DFT results

* gaseous TaBr: PBE0-D3(BJ) (remark: spin-orbit coupling is treated only roughly; a ground state's spin is unsure) energy of the quintet relative to the triplet -14.5 kJ/mol, energy of the broken-symmetry singlet relative to the triplet 26.0 kJ/mol